First-principles data

Within GGA-PBEsol, Zn5S2SeTe2 (No. 160) is found to have a c13 of 36.43 GPa, a c33 of 117.2 GPa, a c44 of 23.12 GPa, a νH of 0.304, a longitudinal acoustic velocity (polycrystalline average) of 4.341 km s⁻¹ and a speed of sound (shear waves, polycrystal) of 2.305 km s⁻¹.
Hf4AuC2P (No. 187) was studied in optPBE-vdW, where its DOS near EF (about ±0.2 eV) equals 0.413 states/eV per atom.
V(O)^× (site 1 of 8) in CaLa3Ti4O12 (No. 6) (40-atom supercell) was studied in GGA-PBEsol, where its DOS near EF (about ±0.4 eV) equals 0.400 states/eV per atom.
AuInBi (No. 186) was studied in r²SCAN, where its atomic volume equals 26.7 A^3/atom.
Within GGA-PBEsol, the (11-20) surface of Mn2ZnC (R3m) (4.2 Å film) is found to have a mean nearest-neighbour distance of 2.023 Å, a slab thickness between the outermost nuclei of 2.871 Å and a min. internuclear distance of 1.847 Å.
Sc2Hf2Zr (R-3m) was studied in optB88-vdW (remark: doubtful: it includes the strain energy of another functional's geometry), where its formation energy per atom equals 0.03 eV per atom.
Sb(In)^× (site 3 of 5) in In5Ga2As2Sb5 (No. 160) (relative to the pure elements, supercell of 42 atoms) was studied in r²SCAN, where its energy of formation equals 1.77 eV.
MgCdSe2 (No. 122) was studied in DSH, where its calculated band-gap energy equals 3.14 eV.
Zn(Ga) (next to 1 P and 3 Sb) in Ga4Al2P3Sb3 (No. 6) (1 of 8 replaced) was studied in GAM, where its energy of substitution equals 0.61 eV.
SrMgAu5(100) surface (No. 119) (film 14.3 angstroms in thickness) was studied in r²SCAN, where its work function φ equals 4.40 eV.
Ta2NbB6 (No. 162) was studied in BEEF-vdW, where its DOS near EF (about ±0.4 eV) equals 0.332 states/eV per atom.
Within MS-PBEl, L21 ZrPd2In(110) surface (film 9.2 angstroms in thickness) (remark: doubtful: it includes the strain energy of another functional's geometry) is found to have an E_surf of 1.37 J m-2.
Within r2SCAN+D3(BJ)-ATM, α-copper(II) orthovanadate (No. 2) is found to have a maximum local spin moment of 0.690 μB.
Within GGA-PBEsol, RbKMgH4(100) surface (No. 107) (film 8.1 angstroms in thickness) is found to have an E_surf of 0.36 J m-2.
Ag(Ca) in CaFeO2Cl (No. 12) (1 of 6 replaced) was studied in r²SCAN (remark: not the ground state), where its lattice parameter along the a axis equals 10.02 Å, its lattice constant b equals 3.811 Å, its lattice constant c equals 8.703 Å, its average bond length at the dopant site (3 nearest neighbors) equals 2.443 Å and its per-atom volume change ΔV/V0 equals -1.127 %.
Within GGA-PBEsol, CaPdPtAu4 (No. 119) is found to have an atomic volume of 18.1 A^3/atom.
V(Zr)^× (site 3 of 3) in Zr3Ta2AlC2 (No. 156) (32-atom supercell) was studied in rev-vdW-DF2, where its DOS near EF (about ±0.4 eV) equals 0.616 states/eV per atom.
Within r2SCAN+SOC, La2In(010) surface (No. 62) (film 8.3 angstroms in thickness) is found to have a DOS near EF (about ±0.2 eV) of 1.379 states/eV per atom.
Within LDA, Zn substituting for Ga in Mo3GaSe3 (P63/m) (1 in 4) (remark: doubtful: it includes the strain energy of another functional's geometry) is found to have an energy of substitution of 0.55 eV.
Within GGA-PBEsol, Co2Ni5Ir (No. 139) is found to have a formation energy per atom of 0.03 eV per atom.
A neutral Zr interstitial in Na2MnZrSe4 (P2/m) (32-atom cell) was studied in r²SCAN (remark: not the ground state), where its maximum atomic displacement in the host lattice equals 2.405 Å.
Within HISS, Rh(Zn) in wurtzite zinc monosulfide (1 of 18 replaced) is found to have a calculated largest energy gap near the Fermi level of 2.758 eV, a calculated occupied-unoccupied gap of 2.758 eV, a total spin moment per cell of 3 μB and a maximum local spin moment of 2.015 μB. In experiments on undoped ZnS (2H, P63mc), the band gap is 3.91 eV (2 K, gap at Gamma).
N(O) (site 1 of 4) in MgZn3O4 (No. 26) (dopant: N, 6.25%) was studied in BEEF-vdW, where its total spin moment per cell equals 1.001 μB and its maximum local spin moment equals 0.498 μB.
V(Zr)^× in CuZr2Sb3 (No. 115) (relative to the pure elements, supercell of 24 atoms) was studied in GGA-PBEsol, where its energy of formation equals 3.08 eV.
Within r²SCAN, BaIrAs2 (No. 63) is found to have an atomic volume of 23.0 A^3/atom.
NiGa5 (No. 140) was studied in r²SCAN (remark: doubtful), where its DOS near EF (about ±0.4 eV) equals 0.232 states/eV per atom.
Within GGA-PBEsol, Ga2Al6N4SbAs3 (No. 8) (remark: doubtful: the cell and its end members may not have kept one structure) is found to have a ΔE_mix vs. Cmm2 GaAl3N2Sb2 and Cmm2 GaAl3N2As2 of 28.82 meV/atom.
Within PET-MAD-S 1.6 (machine-learned potential), K2MgZrSe3S (No. 6) is found to have a G_VRH of 27.07 GPa, a Young's modulus (Voigt–Reuss–Hill average) of 67.42 GPa, a highest zone-center phonon frequency of the computed cell of 287.9 cm⁻¹, a ΔE_mix vs. P2/m K2MgZrS4 and P2/m K2MgZrSe4 of 0.889 meV/atom, a νH of 0.245 and a longitudinal acoustic velocity (polycrystalline average) of 4.603 km s⁻¹.
Within mBEEF, HfNbMn2 (Fm-3m) (remark: doubtful: it includes the strain energy of another functional's geometry) is found to have a formation energy per atom of -0.06 eV per atom.
Within vdW-DF2, Au(Cu) in PtAgCu2 (No. 139) (1 of 16 replaced) is found to have a DOS near EF (about ±0.4 eV) of 0.289 states/eV per atom.
Sc4Cu3AgO8 (R-3m) was studied in r²SCAN, where its directional harmonic mean hole mass ⟨1/mh*⟩⁻¹ equals 1.005 m_0 and its ΔE_mix vs. R-3m ScCuO2 and R-3m ScAgO2 equals 12.76 meV/atom.
Within r2SCAN+D3(BJ), In(Ga)^× (site 2 of 5) in InGa5P2As4 (No. 8) (relative to the pure elements, supercell of 36 atoms) (remark: doubtful: it includes the strain energy of another functional's geometry) is found to have an energy of formation of 0.23 eV.